WC gives trigonal SnCdCl6 (space group P312, No. 149) an E_f of -0.98 eV per atom.
PET-OMAD-S (machine-learned potential) gives YGe2 (space group P6/mmm) an E_f of -0.59 eV per atom.
BEEF-vdW predicts that orthorhombic Ni7PdPtFe3 (space group Pmmm, No. 47) (remark: doubtful: it includes the strain energy of another functional's geometry) has an E_f of -0.06 eV per atom.
LDA predicts that tetragonal GaFeV2N (space group P4/mmm, No. 123) (remark: doubtful: it includes the strain energy of another functional's geometry) has an E_f of -0.69 eV per atom.
PBEsol predicts that trigonal Zr3Si5C8 (space group P3m1, No. 156) has an E_f of -0.02 eV per atom.
SCAN predicts that trigonal BiPbAu (space group P3m1, No. 156) (remark: doubtful: it includes the strain energy of another functional's geometry) has an E_f of -0.08 eV per atom.
r²SCAN gives tetragonal CoOs3V4 (space group P4/mmm, No. 123) (remark: doubtful: it includes the strain energy of another functional's geometry) an E_f of -0.30 eV per atom.
BEEF-vdW predicts that InHCl2 (space group P21/m) has an E_f of -0.78 eV per atom.
PET-OMAD-S (machine-learned potential) predicts that tetragonal Hg4S2SeTe (space group P-4m2, No. 115) has an E_f of -0.16 eV per atom.
PBEsol gives monoclinic SnAlPd2 (space group P21/c, No. 14) an E_f of -0.67 eV per atom.
LDA gives Mo4IrRhCo2 (space group P4/mmm) an E_f of -0.14 eV per atom.
HSE06 gives tetragonal In4Pt3IrSr2 (space group P-4m2, No. 115) an E_f of -0.68 eV per atom.
PET-OMat-S (machine-learned potential) gives cubic AlRuNbMg (space group F-43m, No. 216) an E_f of -0.30 eV per atom.
LDA predicts that monoclinic Li3Pd7 (space group C2/m, No. 12) (remark: doubtful: it includes the strain energy of another functional's geometry) has an E_f of -0.28 eV per atom.
HSE06 gives tetragonal Ir2VTiY (space group I-4m2, No. 119) an E_f of -0.83 eV per atom.
r²SCAN gives orthorhombic PtTaSi (space group Pnma, No. 62) an E_f of -0.75 eV per atom.